Calculated properties

formula & space group & case & method & remark & result \\
\hline
AuBiO$_2$ & - & (001) surface slab, about 12 Å thick (on the ordered crystal's own axes), with Y for the outermost Bi & DFT-PBEsol & - & mean distance to the nearest neighbour 2.048 Å; height between the outermost atoms 9.679 Å; distance from a replaced site to the nearest atom of the rest of the film 2.104 Å \\
WMo$_2$Co$_2$ & I4mm & (110)-oriented surface, 8.8 Å film & DFT-PBEsol & - & mean distance to the nearest neighbour 2.448 Å; distance between the film's outermost nuclei 6.599 Å; shortest distance between two atoms 2.363 Å \\
UPd2Ge2(100) & I4/mmm, tetragonal & thickness t = 4.1 Å & DFT-PBEsol & not the ground state & mean distance to the nearest neighbour 2.572 Å; distance between the film's outermost nuclei 2.732 Å; shortest distance between two atoms 2.467 Å \\
Al$_5$PAsSb$_3$ & Imm2 & (010)-oriented surface, 6.3 Å film & DFT-HSE06 & - & mean distance to the nearest neighbour 2.526 Å; distance between the film's outermost nuclei 4.871 Å; shortest distance between two atoms 2.359 Å \\